DFT results

AgCu4Sn (space group F-43m) by TM → V/N 14 Å³/atom